| formula | case | method | remark | O 1s XPS binding energy shift (initial-state approximation) referenced to the mean of all O sites in the defect-free film [eV] | initial-state ΔBE(O 1s) vs. the same atom without the defect [eV] |
|---|---|---|---|---|---|
| melt-quenched amorphous InGaZnO4 (quench rate 3 K/ps) | O atom (bonded to 2 In and 1 Ga; 3.77 Å from the defect) at an O vacancy holding one H (charge +1; as H on metal; the missing O was bonded to 2 Ga and 1 Zn; nearest metals Ga at 1.8 Å, Ga at 2.0 Å, Zn at 2.7 Å, Zn at 2.9 Å and Zn at 3.2 Å) | r²SCAN | not checked against measurements; a learned potential made the glass; without the cell's charged background, about 0.2 eV higher per unit of positive charge; with the core hole its sign may differ | -0.14 | 0.06 |
| amorphous InGaZnO_x (In/Ga/Zn molar ratio 1/1/2) | O atom (bonded to 2 In and 1 Ga; 3.93 Å from the defect) at an O vacancy (charge 0; the missing O was bonded to 1 In, 1 Ga and 1 Zn; nearest metals Ga at 1.4 Å, In at 1.8 Å, Zn at 2.4 Å, Zn at 3.2 Å and Zn at 3.3 Å) | r²SCAN | not checked against measurements; a learned potential made the glass; with the core hole its sign may differ | -0.17 | -0.23 |
| amorphous In-Ga-Zn oxide (In:Ga:Zn = 2:1:2) | O atom (bonded to 2 Ga and 1 Zn; to 1 In and 2 Ga without the defect; 3.17 Å from the defect) at an O vacancy holding two H (charge 0; as two H on metals; the missing O was bonded to 2 In and 2 Zn; nearest metals In at 2.2 Å, In at 2.2 Å, Zn at 2.6 Å, Zn at 3.1 Å and In at 3.7 Å) | r²SCAN | not checked against measurements; a learned potential made the glass; with the core hole its sign may differ | -0.54 | -0.55 |
| amorphous InGaZnO_x (In/Ga/Zn molar ratio 5/1/6) | O atom (bonded to 2 In, 1 Ga and 1 Zn; 3.51 Å from the defect) at interstitial H (charge -1; as H on metal; nearest metals Zn at 1.6 Å, In at 2.0 Å, Zn at 3.0 Å, Ga at 3.1 Å and Zn at 3.2 Å) | r²SCAN | not checked against measurements; a learned potential made the glass; usually not the lowest form at this charge; without the cell's charged background, about 0.2 eV higher per unit of positive charge; with the core hole its sign may differ | 0.05 | -0.01 |